Relaxed structures from a DFT study of interstitial F at the Ga core of the 30° Shockley partial in GaAs (F-43m)

They can include metastable forms and reference structures, such as a clean host or a free molecule. Learned potentials proposed many of the starting structures, and made any amorphous part.

The defect in the perfect supercell (As288FGa288), relaxed in r2SCAN:
577
Lattice="20.8284 -19.6372 0 20.8284 19.6372 0 0 0 16.0337" pbc="T T T"
As 20.827 -17.184 -0.001
Ga 23.14 -16.366 0
As 16.199 -13.909 0
As 23.141 -13.91 0
Ga 18.512 -13.093 0
Ga 25.455 -13.092 0
As 11.571 -10.634 -0.001
As 18.513 -10.637 0
As 25.456 -10.637 0
Ga 13.885 -9.818 0
Ga 20.827 -9.82 0
Ga 27.771 -9.819 0
As 13.886 -7.363 -0.001
As 20.826 -7.364 -0.001
As 27.766 -7.364 0.002
Ga 9.258 -6.545 0.001
Ga 16.199 -6.546 0
Ga 23.141 -6.548 -0.001
Ga 30.08 -6.548 0.001
As 9.259 -4.089 -0.001
As 16.2 -4.091 -0.001
As 23.14 -4.092 0.001
As 30.086 -4.091 0
As 37.029 -4.097 0.007
Ga 4.631 -3.273 0.002
Ga 11.571 -3.272 0
Ga 18.514 -3.275 -0.001
Ga 25.454 -3.274 0.003
As 4.629 -0.818 0
As 11.572 -0.817 0
As 18.515 -0.82 -0.001
As 25.457 -0.819 0.001
As 32.399 -0.819 -0.001
As 39.341 -0.819 -0.001
Ga 6.942 0.001 0
Ga 13.886 0 0
Ga 20.83 -0.002 0.001
Ga 27.772 -0.001 0.001
Ga 34.712 0.004 0.001
As 6.943 2.456 0
As 13.887 2.455 0
As 20.831 2.452 0.001
As 27.771 2.456 0.001
As 34.711 2.461 0.001
Ga 9.257 3.274 0
Ga 16.202 3.27 0.001
Ga 23.144 3.272 0.001
Ga 30.084 3.275 0.002
Ga 37.027 3.271 -0.001
As 9.258 5.729 -0.001
As 16.204 5.722 0.003
As 23.144 5.727 0.001
As 30.084 5.731 0.001
Ga 11.573 6.548 -0.001
Ga 18.516 6.547 0.001
Ga 25.457 6.546 0.001
Ga 32.398 6.548 -0.001
As 11.573 9.002 -0.001
As 18.515 9 -0.002
As 25.458 9.001 0.001
Ga 13.889 9.819 0
Ga 20.828 9.819 0.002
Ga 27.77 9.82 0.001
As 13.891 12.274 0.007
As 27.774 12.275 0.001
Ga 23.14 13.09 0.001
As 23.149 15.546 0.003
Ga 18.514 16.36 -0.001
Ga 20.826 19.634 -0.001
Ga 19.669 -16.367 2.004
As 19.67 -13.91 2.004
As 26.614 -13.909 2.004
Ga 15.041 -13.091 2.004
Ga 21.983 -13.093 2.004
As 15.042 -10.635 2.004
As 21.984 -10.637 2.004
As 28.929 -10.636 2.004
Ga 10.414 -9.818 2.005
Ga 17.356 -9.819 2.004
Ga 24.298 -9.82 2.004
As 10.416 -7.362 2.004
As 17.356 -7.363 2.004
As 24.295 -7.365 2.004
As 31.242 -7.361 2.004
Ga 12.729 -6.545 2.004
Ga 19.67 -6.547 2.004
Ga 26.608 -6.547 2.004
Ga 33.562 -6.547 2.004
As 5.791 -4.09 2.004
As 12.729 -4.09 2.004
As 19.669 -4.092 2.004
As 26.614 -4.091 2.004
As 33.556 -4.09 2.004
Ga 8.102 -3.272 2.004
Ga 15.042 -3.273 2.004
Ga 21.983 -3.275 2.005
Ga 28.931 -3.274 2.005
Ga 35.873 -3.279 2.003
As 1.156 -0.819 2.004
As 8.101 -0.817 2.004
As 15.043 -0.818 2.004
As 21.987 -0.82 2.004
As 28.928 -0.818 2.005
As 35.868 -0.819 2.003
Ga 3.469 -0.001 2.004
Ga 10.414 0.002 2.004
Ga 17.358 -0.003 2.004
Ga 24.301 -0.001 2.005
Ga 31.244 -0.003 2.005
Ga 38.182 -0.004 2.004
As 3.471 2.454 2.004
As 10.415 2.456 2.004
As 17.36 2.451 2.004
As 24.301 2.454 2.005
As 31.241 2.456 2.004
As 38.183 2.454 2.004
Ga 5.784 3.273 2.004
Ga 12.729 3.275 2.004
Ga 19.673 3.272 2.005
Ga 26.614 3.273 2.005
Ga 33.554 3.278 2.003
As 12.73 5.729 2.004
As 19.674 5.727 2.005
As 26.615 5.728 2.005
As 33.554 5.733 2.004
Ga 8.1 6.547 2.004
Ga 15.046 6.547 2.004
Ga 21.987 6.546 2.005
Ga 28.927 6.548 2.005
As 15.046 9.001 2.004
As 21.987 9 2.005
As 28.928 9.003 2.004
Ga 10.416 9.821 2.004
Ga 17.362 9.82 2.005
Ga 24.299 9.819 2.005
As 17.355 12.274 2.007
As 24.3 12.274 2.005
Ga 19.669 13.086 2.005
Ga 26.613 13.092 2.005
As 19.672 15.544 2.004
Ga 21.984 16.361 2.004
As 20.827 -17.184 4.008
Ga 23.14 -16.366 4.008
As 16.199 -13.908 4.008
As 23.141 -13.91 4.008
Ga 18.513 -13.092 4.008
Ga 25.455 -13.092 4.008
As 11.571 -10.634 4.009
As 18.513 -10.636 4.008
As 25.456 -10.637 4.008
Ga 13.885 -9.818 4.009
Ga 20.827 -9.82 4.008
Ga 27.77 -9.82 4.009
As 13.886 -7.363 4.008
As 20.827 -7.364 4.008
As 27.764 -7.365 4.006
Ga 9.258 -6.545 4.008
Ga 16.199 -6.546 4.009
Ga 23.141 -6.547 4.01
Ga 30.078 -6.549 4.007
As 9.258 -4.09 4.009
As 16.2 -4.091 4.008
As 23.14 -4.092 4.007
As 30.086 -4.092 4.009
As 37.029 -4.096 3.998
Ga 4.631 -3.273 4.007
Ga 11.571 -3.272 4.009
Ga 18.514 -3.274 4.009
Ga 25.455 -3.274 4.007
Ga 32.405 -3.278 4.017
As 4.629 -0.818 4.008
As 11.572 -0.817 4.008
As 18.515 -0.819 4.009
As 25.457 -0.819 4.009
As 32.4 -0.818 4.008
As 39.341 -0.82 4.008
Ga 6.942 0.001 4.008
Ga 13.886 0 4.008
Ga 20.83 -0.002 4.008
Ga 27.773 -0.001 4.01
Ga 34.712 0.006 4.006
As 6.943 2.456 4.008
As 13.887 2.455 4.008
As 20.831 2.452 4.008
As 27.771 2.455 4.009
As 34.711 2.462 4.005
Ga 9.257 3.274 4.008
Ga 16.202 3.27 4.007
Ga 23.144 3.272 4.01
Ga 30.085 3.275 4.008
Ga 37.027 3.272 4.009
As 9.258 5.729 4.008
As 16.204 5.723 4.005
As 23.144 5.727 4.009
As 30.084 5.731 4.008
Ga 11.573 6.548 4.009
Ga 18.516 6.548 4.009
Ga 25.457 6.546 4.009
Ga 32.398 6.547 4.01
As 11.572 9.002 4.008
As 18.514 9.002 4.011
As 25.458 9.001 4.009
Ga 13.889 9.819 4.01
Ga 20.826 9.82 4.008
Ga 27.771 9.82 4.009
As 13.891 12.274 3.999
As 20.827 12.274 4.011
As 27.774 12.275 4.008
Ga 16.215 13.079 4.031
Ga 23.14 13.09 4.009
As 23.149 15.546 4.005
Ga 18.513 16.359 4.01
Ga 20.825 19.634 4.009
Ga 19.669 -16.365 6.013
As 19.67 -13.909 6.012
As 26.613 -13.91 6.012
Ga 15.041 -13.092 6.013
Ga 21.984 -13.092 6.012
As 15.042 -10.636 6.013
As 21.985 -10.637 6.012
As 28.927 -10.637 6.013
Ga 10.413 -9.817 6.013
Ga 17.356 -9.819 6.013
Ga 24.299 -9.819 6.013
As 10.414 -7.362 6.013
As 17.357 -7.363 6.013
As 24.299 -7.364 6.013
As 31.227 -7.363 6.009
Ga 33.543 -6.559 5.992
Ga 12.728 -6.545 6.013
Ga 19.671 -6.547 6.013
Ga 26.615 -6.548 6.015
As 5.786 -4.09 6.013
As 12.729 -4.09 6.013
As 19.671 -4.091 6.013
As 26.608 -4.092 6.01
As 33.561 -4.094 6.019
Ga 8.099 -3.272 6.013
Ga 15.042 -3.273 6.013
Ga 21.986 -3.274 6.013
Ga 28.922 -3.277 6.011
Ga 35.876 -3.256 5.989
As 1.157 -0.819 6.013
As 8.1 -0.817 6.012
As 15.043 -0.818 6.012
As 21.987 -0.819 6.013
As 28.929 -0.819 6.012
As 35.864 -0.803 6.008
Ga 3.469 -0.001 6.012
Ga 10.413 0 6.013
Ga 17.358 -0.001 6.013
Ga 24.301 -0.001 6.014
Ga 31.244 0.005 6.011
Ga 38.183 -0.002 6.014
As 3.471 2.455 6.012
As 10.414 2.455 6.012
As 17.358 2.454 6.013
As 24.301 2.454 6.013
As 31.241 2.46 6.01
As 38.184 2.456 6.012
Ga 5.784 3.273 6.012
Ga 12.728 3.274 6.012
Ga 19.673 3.27 6.012
Ga 26.615 3.272 6.014
Ga 33.558 3.271 6.015
As 12.73 5.728 6.013
As 19.674 5.723 6.01
As 26.614 5.728 6.013
As 33.556 5.729 6.013
Ga 8.098 6.546 6.013
Ga 15.047 6.542 6.008
Ga 21.986 6.546 6.013
Ga 28.928 6.546 6.013
As 15.052 8.991 6.006
As 21.986 9.001 6.012
As 28.928 9.002 6.013
Ga 10.414 9.82 6.014
Ga 17.358 9.845 6.011
Ga 24.299 9.819 6.013
As 24.305 12.274 6.01
Ga 19.645 13.08 6.011
Ga 26.616 13.092 6.012
As 19.685 15.541 6.004
Ga 21.99 16.361 6.008
As 17.331 12.292 6.061
Ga 20.829 -19.631 8.018
As 20.831 -17.176 8.016
Ga 23.143 -16.362 8.017
As 16.199 -13.909 8.017
As 23.143 -13.907 8.016
Ga 18.513 -13.093 8.017
Ga 25.456 -13.09 8.017
As 11.571 -10.635 8.017
As 18.514 -10.636 8.017
As 25.457 -10.636 8.017
Ga 13.885 -9.819 8.017
Ga 20.828 -9.82 8.017
Ga 27.771 -9.818 8.02
As 13.885 -7.363 8.017
As 20.828 -7.364 8.017
As 27.774 -7.364 8.017
Ga 30.096 -6.558 8.04
Ga 9.256 -6.545 8.017
Ga 16.199 -6.546 8.017
Ga 23.143 -6.547 8.017
As 9.257 -4.09 8.017
As 16.2 -4.091 8.017
As 23.142 -4.092 8.017
As 30.072 -4.096 8.01
As 37.062 -4.044 7.957
Ga 4.625 -3.274 8.018
Ga 11.57 -3.273 8.017
Ga 18.514 -3.274 8.017
Ga 25.457 -3.275 8.018
Ga 32.376 -3.259 8.011
As 4.627 -0.818 8.016
As 11.571 -0.818 8.017
As 18.515 -0.819 8.017
As 25.458 -0.819 8.017
As 32.4 -0.805 8.011
As 39.348 -0.803 8.02
Ga 6.94 -0.001 8.017
Ga 13.885 0 8.017
Ga 20.83 -0.001 8.018
Ga 27.774 -0.002 8.018
Ga 34.728 -0.011 8.042
As 6.94 2.453 8.017
As 13.886 2.454 8.016
As 20.829 2.454 8.017
As 27.772 2.455 8.017
As 34.714 2.451 8.018
Ga 9.254 3.27 8.017
Ga 16.2 3.273 8.018
Ga 23.143 3.273 8.018
Ga 30.086 3.273 8.018
Ga 37.026 3.271 8.019
As 9.252 5.723 8.017
As 16.2 5.727 8.017
As 23.143 5.728 8.017
As 30.085 5.729 8.017
Ga 11.565 6.54 8.018
Ga 18.516 6.542 8.012
Ga 25.456 6.546 8.018
Ga 32.399 6.546 8.018
As 11.559 8.989 8.02
As 18.517 8.991 8.005
As 25.456 9.002 8.017
Ga 13.875 9.795 8
Ga 20.826 9.82 8.017
Ga 27.769 9.819 8.018
As 13.853 12.227 7.964
As 20.838 12.274 8.006
As 27.771 12.275 8.017
Ga 23.146 13.09 8.012
As 23.142 15.546 8.017
Ga 18.532 16.381 7.998
Ga 16.132 13.139 8.131
Ga 19.667 -16.367 10.021
As 19.67 -13.91 10.021
As 26.613 -13.909 10.021
Ga 15.042 -13.092 10.021
Ga 21.984 -13.092 10.021
As 15.042 -10.635 10.021
As 21.985 -10.637 10.021
As 28.931 -10.635 10.021
Ga 10.413 -9.818 10.021
Ga 17.356 -9.819 10.021
Ga 24.299 -9.82 10.021
Ga 31.241 -9.793 10.021
As 10.414 -7.362 10.021
As 17.357 -7.363 10.021
As 24.3 -7.364 10.021
As 31.294 -7.346 10.022
Ga 12.728 -6.545 10.021
Ga 19.671 -6.547 10.021
Ga 26.616 -6.549 10.022
Ga 33.681 -6.503 10.02
As 5.786 -4.09 10.021
As 12.729 -4.09 10.021
As 19.672 -4.091 10.021
As 26.613 -4.093 10.021
As 33.491 -4.048 10.022
Ga 35.871 -3.43 10.019
Ga 8.098 -3.273 10.021
Ga 15.042 -3.273 10.021
Ga 21.986 -3.274 10.021
Ga 28.93 -3.276 10.021
As 35.87 -0.882 10.021
As 1.156 -0.819 10.021
As 8.099 -0.818 10.021
As 15.043 -0.818 10.021
As 21.987 -0.819 10.021
As 28.929 -0.819 10.021
Ga 3.468 -0.002 10.021
Ga 10.413 0 10.021
Ga 17.358 -0.001 10.021
Ga 24.302 -0.001 10.022
Ga 31.245 -0.002 10.022
Ga 38.155 -0.011 10.021
As 3.47 2.455 10.021
As 10.414 2.454 10.021
As 17.358 2.454 10.021
As 24.301 2.454 10.021
As 31.243 2.456 10.021
As 38.184 2.451 10.02
Ga 5.783 3.273 10.021
Ga 12.728 3.273 10.021
Ga 19.672 3.273 10.022
Ga 26.615 3.272 10.022
Ga 33.559 3.272 10.021
As 12.729 5.727 10.021
As 19.671 5.727 10.021
As 26.614 5.728 10.021
As 33.556 5.729 10.021
Ga 8.099 6.548 10.021
Ga 21.984 6.547 10.022
Ga 28.928 6.547 10.021
Ga 15.043 6.555 10.021
As 15.043 9.007 10.02
As 21.985 9.001 10.021
As 28.928 9.002 10.021
Ga 17.375 9.799 10.02
Ga 24.297 9.82 10.022
As 17.415 12.232 10.024
As 24.3 12.275 10.021
Ga 19.695 13.079 10.021
Ga 26.612 13.091 10.022
F 15.04 13.923 10.005
As 19.663 15.544 10.02
Ga 21.973 16.36 10.021
Ga 16.148 13.127 11.935
Ga 20.828 -19.632 12.024
As 20.83 -17.178 12.025
Ga 23.142 -16.363 12.025
As 16.199 -13.909 12.025
As 23.142 -13.908 12.025
Ga 18.513 -13.093 12.025
Ga 25.456 -13.091 12.025
As 11.571 -10.635 12.025
As 18.514 -10.636 12.025
As 25.456 -10.637 12.025
Ga 13.885 -9.819 12.025
Ga 20.828 -9.82 12.025
Ga 27.771 -9.818 12.023
As 13.885 -7.363 12.025
As 20.828 -7.364 12.025
As 27.773 -7.364 12.025
Ga 30.095 -6.557 12.004
Ga 9.256 -6.545 12.025
Ga 16.199 -6.546 12.025
Ga 23.143 -6.547 12.025
As 9.257 -4.09 12.025
As 16.2 -4.091 12.025
As 23.142 -4.092 12.025
As 30.07 -4.096 12.033
Ga 4.625 -3.274 12.025
Ga 11.57 -3.273 12.025
Ga 18.514 -3.274 12.025
Ga 25.457 -3.275 12.025
Ga 32.374 -3.259 12.033
As 4.628 -0.818 12.025
As 11.571 -0.818 12.025
As 18.515 -0.819 12.025
As 25.458 -0.819 12.026
As 32.4 -0.805 12.031
As 39.347 -0.805 12.021
Ga 6.94 -0.001 12.025
Ga 13.885 0 12.025
Ga 20.83 -0.001 12.025
Ga 27.773 -0.002 12.026
Ga 34.728 -0.01 12.001
As 6.941 2.453 12.025
As 13.886 2.454 12.025
As 20.83 2.454 12.025
As 27.772 2.455 12.025
As 34.714 2.452 12.024
Ga 9.254 3.271 12.025
Ga 16.2 3.273 12.025
Ga 23.143 3.273 12.026
Ga 30.086 3.273 12.025
Ga 37.026 3.27 12.023
As 9.253 5.723 12.025
As 16.2 5.727 12.024
As 23.143 5.728 12.025
As 30.085 5.73 12.025
Ga 11.566 6.542 12.024
Ga 18.516 6.542 12.031
Ga 25.456 6.546 12.026
Ga 32.399 6.546 12.025
As 11.562 8.991 12.021
As 18.516 8.991 12.035
As 25.457 9.002 12.025
Ga 13.878 9.798 12.041
Ga 20.826 9.819 12.027
Ga 27.769 9.82 12.026
As 20.839 12.274 12.035
As 27.771 12.275 12.025
Ga 23.146 13.091 12.031
As 23.142 15.547 12.024
Ga 18.531 16.378 12.041
As 37.061 -4.052 12.077
As 13.86 12.231 12.073
Ga 19.669 -16.366 14.029
As 19.67 -13.909 14.029
As 26.613 -13.909 14.029
Ga 15.042 -13.092 14.029
Ga 21.984 -13.092 14.03
As 15.042 -10.636 14.029
As 21.985 -10.637 14.029
As 28.928 -10.636 14.029
Ga 10.413 -9.817 14.029
Ga 17.356 -9.82 14.029
Ga 24.299 -9.82 14.029
As 10.414 -7.362 14.029
As 17.356 -7.364 14.029
As 24.299 -7.365 14.029
As 31.23 -7.362 14.031
Ga 33.547 -6.558 14.047
Ga 12.728 -6.545 14.03
Ga 19.671 -6.547 14.029
Ga 26.615 -6.548 14.028
As 5.786 -4.09 14.029
As 12.729 -4.09 14.029
As 19.671 -4.092 14.029
As 26.608 -4.092 14.033
As 33.56 -4.093 14.021
Ga 8.099 -3.272 14.03
Ga 15.042 -3.273 14.029
Ga 21.986 -3.275 14.03
Ga 28.921 -3.276 14.033
Ga 35.877 -3.26 14.048
As 1.157 -0.819 14.028
As 8.1 -0.817 14.029
As 15.043 -0.818 14.029
As 21.986 -0.819 14.029
As 28.929 -0.818 14.031
As 35.865 -0.805 14.031
Ga 3.469 -0.001 14.03
Ga 10.413 0 14.03
Ga 17.357 -0.001 14.029
Ga 24.301 -0.001 14.03
Ga 31.243 0.005 14.031
Ga 38.183 -0.003 14.028
As 3.471 2.455 14.029
As 10.414 2.455 14.029
As 17.358 2.453 14.029
As 24.301 2.454 14.03
As 31.241 2.461 14.032
As 38.184 2.455 14.028
Ga 5.784 3.273 14.03
Ga 12.728 3.274 14.03
Ga 19.673 3.27 14.032
Ga 26.615 3.273 14.03
Ga 33.557 3.271 14.027
As 12.73 5.727 14.028
As 19.674 5.723 14.033
As 26.614 5.728 14.029
As 33.556 5.729 14.029
Ga 8.099 6.547 14.029
Ga 15.047 6.54 14.034
Ga 21.986 6.546 14.031
Ga 28.927 6.547 14.03
As 15.052 8.99 14.036
As 21.986 9 14.031
As 28.928 9.003 14.029
Ga 10.416 9.82 14.028
Ga 17.359 9.84 14.033
Ga 24.299 9.819 14.031
As 17.337 12.287 13.993
As 24.305 12.274 14.033
Ga 19.65 13.081 14.032
Ga 26.616 13.092 14.032
As 19.685 15.542 14.036
Ga 21.99 16.361 14.034
Ga 32.406 -3.279 16.026
As 20.828 12.274 16.032
Ga 16.214 13.079 16.019
